Simulation summary

Al3Fe2Mn (space group #123) | PBEsol | bulk modulus 175 GPa
ZrAg2Cs2S3Se (space group #1), neutral Ag vacancy defect (VAg) (site 1 of 2), 36-atom supercell, referenced to the pure elements | PBEsol | formation energy 1.44 eV
LaCa4Se5, (001)-oriented slab, thickness ≈ 15 Å, indexed as {100} in the underlying cubic cell, Mg substituted for the outermost Ca | SG4 | density of states within about 0.2 eV of the Fermi level 0.207 states/eV per atom
Ni3Mg (space group #115), neutral Mg antisite on the Ni site (MgNi) (16-fold site), 24-site supercell, μ_Mg at the Mg-rich limit | PBEsol | formation energy -1.34 eV
InAl5Sb6 (space group Pm), Sn substituting for Sb (site 6 of 6), 1 in 12 | LDA | theoretical widest gap near the Fermi level 0.851 eV | theoretical gap between filled and empty levels 0.000 eV
AuYSrSe3 (010) surface (space group #11), 10.2 Å slab | LDA (remark: doubtful: it includes the strain energy of another functional's geometry) | surface energy 0.81 J/m2
La2ScRh4P3 (space group P-4m2) | r²SCAN | lattice constant a 4.036 Å | lattice constant c 10.86 Å
RbCsTe3 (space group #36) | MS2 (remark: doubtful) | hole mass (harmonic mean over directions) 1.079 m_e
Ga4MoVZr (space group #119) | LAK | density of states within about 0.4 eV of the Fermi level 0.481 states/eV per atom
Sc6ZnTe2 (space group P-62m), Hf substituting for Sc (12-fold site), 1 in 18 | vdW-DF-cx (remark: doubtful: it includes the strain energy of another functional's geometry) | substitution energy 0.33 eV
CaP3 (space group C2/m), (100) surface, 7.9 Å film | LDA | density of states within about 0.2 eV of the Fermi level 0.110 states/eV per atom
RhIrCo2Y2 (space group #12) | PBEsol (remark: not the ground state) | bulk modulus 154 GPa